Calculated properties

At the r²SCAN+rVV10 level, initially bare Si(100), with buckled dimers (p(2×2)), after adsorbing 1.7 H per nm² (1.18 nm² cell) (remark: from a provisional projection) shows a mean H-Si ICOHP (added H bonded to 1 Si) of -6.10 eV and a mean H-Si bond order ICOBI (added H bonded to 1 Si) of 0.94.